| Crystal | Symmetry | Functional | Result |
|---|---|---|---|
| Rb2NiBr5 | I4mm | r2SCAN+U+rVV10 | distance between the nearest nickel and bromine atoms 2.41 Å; distance between the nearest rubidium and bromine atoms 3.54 Å |
| orthorhombic Cr2LaCaO6 | Pmn2_1 | r2SCAN+U shifted to the HSE06 gap | RI at 589 nm (along a) 2.05; index of refraction along b at a wavelength of 589 nm 0.81; index of refraction along c at a wavelength of 589 nm 0.83 |
| orthorhombic RuY4Se2 | Cmcm | r2SCAN+rVV10 | interband ε_2 at 0.5 eV 42; interband ε_2 at 0.75 eV 27; interband ε_2 at 1 eV 17; interband ε_2 at 1.25 eV 18; interband ε_2 at 1.5 eV 12; interband ε_2 at 2 eV 12 |
| LiTl2AgF8 | P-1 | r2SCAN | per-atom electron population of the occupied Tl(6s) states 0.7; occupied Tl 6s band center relative to the valence band maximum -7.16 eV; per-atom electron population of the occupied Tl(6p) states 0.5; occupied Tl 6p band center relative to the valence band maximum -5.14 eV; per-atom electron population of the occupied Ag(4d) states 9.9; occupied Ag 4d band center relative to the valence band maximum -0.81 eV |